1. Te5Se (No. 5): PBE+D3(BJ) mixing energy relative to Se and Te in the P3121 structure -3.334 meV/atom
2. Te2Se (No. 5): r²SCAN+rVV10 (remark: doubtful: it includes the strain energy of another functional's geometry) mixing energy relative to Se and Te in the P3121 structure -18.48 meV/atom